First-principles data

* Cu1 Sn1 Sr1 [#129]: HSE06 stiffness matrix element C33 65.67 GPa, stiffness matrix element C44 21.75 GPa, ν_VRH 0.234, polycrystalline longitudinal elastic wave velocity v_l 3.743 km s⁻¹, S-wave velocity of the polycrystalline material 2.204 km s⁻¹, θ_D from elastic constants 244.4 K
* In2 La3 Zn1 [#123]: PBEsol (remark: without LO-TO splitting) ω_max(Γ) 119 1/cm
* Cd1 Mg3 [#225]: PBEsol lowest optical-branch frequency at the BZ center (negative for an imaginary mode) 111.8 1/cm
* RuWN [Imma]: optB88-vdW calculated energy band gap 0.0 eV
* cubic ReO3 [Pm-3m], at 3 GPa: HSEsol lowest optical-branch frequency at the BZ center (negative for an imaginary mode) 394.3 1/cm
* BaPt2Al2 [I4/mmm]: PBEsol intrinsic resistivity at 300 K 16 micro-ohm cm
* Ba2 O3 Zn1 [#62]: rigid-ion Morse (force field) modulus of rigidity (Hill average) 35.92 GPa, Hill Young's modulus E_H 91.68 GPa, ν_VRH 0.276, polycrystalline longitudinal elastic wave velocity v_l 4.289 km s⁻¹, S-wave velocity of the polycrystalline material 2.386 km s⁻¹, θ_D from elastic constants 307.5 K
* Pb1 Se2 Sr1 [#166]: PET-MAD-S 1.6 (machine-learned potential) modulus of rigidity (Hill average) 28.73 GPa, Hill Young's modulus E_H 71.54 GPa, stiffness matrix element C11 82.06 GPa, stiffness matrix element C12 24.31 GPa, stiffness matrix element C13 33.41 GPa, stiffness matrix element C33 74.29 GPa
* As2 Ba1 Cu4 [#65], under 10 GPa pressure: PET-OMAD-S (machine-learned potential) lowest optical-branch frequency at the BZ center (negative for an imaginary mode) 42.24 1/cm
* Cl5 Rb2 Sc1 [#123]: PET-OMat-S (machine-learned potential) bulk modulus B 11 GPa
* CsSnH2Br [Cm]: r2SCAN lowest optical-branch frequency at the BZ center (negative for an imaginary mode) 39.25 1/cm, mean electronic dielectric constant ε_∞ 3.432, directionally averaged long-wavelength refractive index 1.853
* Cs2 S1 Sb2 Te3 [#1]: AM05 harmonic mean of the directional hole effective masses 1.539 mₑ
* CdSn2O2Br2 [C2/m]: LDA volume 21 Å³ per atom
* As2 P1 S3 Sc6 [#12]: AM05 D(E) averaged from about 0.4 eV below to about 0.4 eV above E_F 0.400 states/eV per atom
* Co2C [Pnnm]: LDA D(E) averaged from about 0.2 eV below to about 0.2 eV above E_F 0.946 states/eV per atom
* Au2 Ba1 Ga2 Mg1 [#164]: r2SCAN intrinsic resistivity at 300 K 20 micro-ohm cm